Simulation summary

* (100)-oriented Si substrate (2×1, every dimer atom bonded to one Cl) relative to an amorphous SiO2 substrate (4.1 OH/nm²), initial uptake of PH3 with no inhibitor, precursor at 10 Pa: transition-state theory on optB88-vdW//r²SCAN+rVV10 (no better than guessing on published processes) (remark: r2SCAN+rVV10 missed its lab check on sticking probabilities; first steps on ideal surfaces, not a film's selectivity; one patch of a glass that a learned potential made; the limits are for a further step that takes 1 s or no time; the slab has a lower form; this approach missed its lab check on selectivity) lower limit of log10 of the uptake rate on Cl-terminated Si over that on SiO2 (400 °C) 7.7, lower limit of log10 of the uptake rate on Cl-terminated Si over that on SiO2 (500 °C) 6.6, lower limit of log10 of the uptake rate on Cl-terminated Si over that on SiO2 (600 °C) 5.8, upper limit of log10 of the uptake rate on Cl-terminated Si over that on SiO2 (400 °C) 11.5, upper limit of log10 of the uptake rate on Cl-terminated Si over that on SiO2 (500 °C) 10.1, upper limit of log10 of the uptake rate on Cl-terminated Si over that on SiO2 (600 °C) 9.0